Calculated properties

r2SCAN run on BaAg2GaGe, (100) film, about 9 Å thick (on the ordered crystal's own axes) finished: WF = 3.60 eV
r2SCAN run on AlB2-type MoB₂, neutral B vacancy (VB), 24-atom cell (remark: doubtful: the average over energy may be far from the value at the Fermi level itself, and can even change the other way) finished: density of states within about 0.4 eV of the Fermi energy = 0.435 states/eV per atom
WC run on ZrPt₄Hg₂Au₂ (space group Imm2) finished: density of states within about 0.4 eV of the Fermi energy = 0.529 states/eV per atom
HSE03 run on Mg₄Pd₂GaAl (space group P-6m2), Au substitutional on Pd (AuPd) (next to 3 Al and 8 Mg), 1 in 8 (remark: doubtful) finished: density of states within about 0.4 eV of the Fermi energy = 0.231 states/eV per atom
Stillinger-Weber (force field) run on CdZn₄S₂Se₃ (space group Imm2) (remark: without LO-TO splitting) finished: highest optical phonon frequency at Γ = 438 cm^-1
OFR2 run on Pt₂Zn₃Ge₂ (space group P6₃/mmc), In substitutional on Zn (InZn) (9-fold site), 1 in 18 finished: density of states within about 0.4 eV of the Fermi energy = 0.286 states/eV per atom
HSE06 run on BaFeN3 (space group C2/m) finished: largest atomic spin magnetic moment = 1.791 Bohr magnetons
WC run on Ba₂CaCu₂ZnO₆ (space group P4/mmm), (101)-oriented surface, 3.7 Å film finished: WF = 3.69 eV